Calculations on GaPt2La (Pnma, no. 62) with r2SCAN yield a width of the energy range where the principal components of Re ε differ in sign of 0.00 eV and an avg. Im ε_inter for λ from 800 to 2500 nm of 33. Calculations on SnAlAu (C2/m, no. 12) with r2SCAN yield a width of the energy range where the principal components of Re ε differ in sign of 0.00 eV and an avg. Im ε_inter for λ from 800 to 2500 nm of 55. With r2SCAN, we obtain for Mg2Hf4CN (P-3m1) a width of the energy range where the principal components of Re ε differ in sign of 0.00 eV and an avg. Im ε_inter for λ from 800 to 2500 nm of 21. With r2SCAN, we obtain for W3V2Nb2 (C2/m, no. 12) a width of the energy range where the principal components of Re ε differ in sign of 0.00 eV and an avg. Im ε_inter for λ from 800 to 2500 nm of 46. Calculations on In5CrY (P4/mmm, no. 123) with r2SCAN yield a width of the energy range where the principal components of Re ε differ in sign of 0.00 eV and an avg. Im ε_inter for λ from 800 to 2500 nm of 35. With r2SCAN, we obtain for CuPd2Rh (P4/mmm, no. 123) a width of the energy range where the principal components of Re ε differ in sign of 0.00 eV and an avg. Im ε_inter for λ from 800 to 2500 nm of 58. With r2SCAN, we obtain for InMgCa (I4/mmm, no. 139) a width of the energy range where the principal components of Re ε differ in sign of 0.00 eV and an avg. Im ε_inter for λ from 800 to 2500 nm of 28. Calculations on Ga4ZnAg4 (I4/mmm, no. 139) with r2SCAN yield a width of the energy range where the principal components of Re ε differ in sign of 0.00 eV and an avg. Im ε_inter for λ from 800 to 2500 nm of 78. With r2SCAN, we obtain for In5AuSr2 (Cmcm, no. 63) a width of the energy range where the principal components of Re ε differ in sign of 0.00 eV and an avg. Im ε_inter for λ from 800 to 2500 nm of 44. With r2SCAN, we obtain for AgPt4Ca5 (P4/mmm, no. 123) a width of the energy range where the principal components of Re ε differ in sign of 0.00 eV and an avg. Im ε_inter for λ from 800 to 2500 nm of 39. With r2SCAN, we obtain for InPt4Sc3 (Pmma, no. 51) a width of the energy range where the principal components of Re ε differ in sign of 0.00 eV and an avg. Im ε_inter for λ from 800 to 2500 nm of 34. Calculations on SnPd2SrSi (P4/nmm, no. 129) with r2SCAN yield a width of the energy range where the principal components of Re ε differ in sign of 0.00 eV and an avg. Im ε_inter for λ from 800 to 2500 nm of 38. Calculations on SnGa (Cmcm, no. 63) with r2SCAN yield a width of the energy range where the principal components of Re ε differ in sign of 0.00 eV and an avg. Im ε_inter for λ from 800 to 2500 nm of 73. With r2SCAN, we obtain for PdCa2Ba (Cmcm, no. 63) a width of the energy range where the principal components of Re ε differ in sign of 0.00 eV and an avg. Im ε_inter for λ from 800 to 2500 nm of 31. With r2SCAN, we obtain for CaPd5Si (P4/mmm) a width of the energy range where the principal components of Re ε differ in sign of 0.00 eV and an avg. Im ε_inter for λ from 800 to 2500 nm of 24. With r2SCAN, we obtain for Ga2Pd3Sr3 (Cmcm, no. 63) a width of the energy range where the principal components of Re ε differ in sign of 0.00 eV and an avg. Im ε_inter for λ from 800 to 2500 nm of 39.